Calculated properties

Compound & Space group & Method & Formation energy [eV per atom] \\
\hline
AlGaPbSe4 & P4/nbm & HSE06 & -0.80 \\